Simulation summary

## FeTeI7 (R3m)
DFT (PBE) results
atomic volume: 53 Å3/atom